Simulation summary

When Ga2P2Yb (P-3m1, trigonal) is calculated with DFT-LDA (remark: doubtful: it includes the strain energy of another functional's geometry), the ΔEf is -0.61 eV per atom.
When CuOSSc (R-3m, rhombohedral) is calculated with DFT (r2SCAN), the ΔEf is -2.15 eV per atom.
We ran vdW-DF3-opt2 on C12H18Cd2Cl4N6Te2 (P-1, triclinic) (remark: doubtful: it includes the strain energy of another functional's geometry) and found that its ΔEf is -0.20 eV per atom.
When HfAl2F8 (C2/m) is calculated with DFT (PBEsol), the ΔEf is -3.26 eV per atom.
We ran MS1 on Ca2NbO3 (C2/m, monoclinic) (remark: doubtful: it includes the strain energy of another functional's geometry) and found that its ΔEf is -2.37 eV per atom.
We ran MACE-MPA-0 (machine-learned potential) on In2O6PtSn (R3, rhombohedral) and found that its ΔEf is -1.29 eV per atom.
When BaO3Zn2 (Cmmm, orthorhombic) is calculated with DFT (PBEsol), the ΔEf is -1.71 eV per atom.
When Mg5Se4Te (I4/m) is calculated with DFT-LDA, the ΔEf is -1.23 eV per atom.